Computed values

## Fr2Tl3InCl6 (Amm2)
DFT (r2SCAN) results
remark: doubtful: the cells may differ in a second way, such as a distortion that only some of them made, so their differences needn't come from the stated change
mean distance from In to its 6 nearest neighbours: 3.394 Å

## Mo2InGaO8 (Imm2)
DFT (r2SCAN) results
mean distance from In to its 6 nearest neighbours: 2.141 Å